Computed values

At the DD-RSH-CAM level, Li_C in C2 N4 Si1 (space group Pn-3m, #224) (1-in-16 replacement) (remark: doubtful) shows a calculated widest gap near the Fermi level of 2.932 eV. At the DFT-HSE06 level, magnesium tetraboride (MgB4) (space group Pnma, #62) shows a calculated widest gap near the Fermi level of 0.703 eV and a calculated gap between filled and empty levels of 0.703 eV.